TlAgS2 (thallium silver sulfide) (Pna21) was studied in r2SCAN+rVV10, where its volume per atom equals 25.3 Å³/atom.